Calculated properties

[r2SCAN-D4//ωB97X-D3(BJ)] bimolecular gas-phase addition step H2 + MoO2Cl2 → MoH(O)(OH)Cl2 (remark: not checked against measurements): Δ‡H at 298 K (singlet PES, referenced to separated reactants) = 166.7 kJ/mol
[ωB97M-V//ωB97X-D3(BJ)] SiH2Cl2 + SiH2 → SiH2ClSiH2Cl (insertion, gas phase) (remark: this method missed its lab check on activation energies): Δ‡H at 298 K (singlet PES, referenced to separated reactants) = -31.3 kJ/mol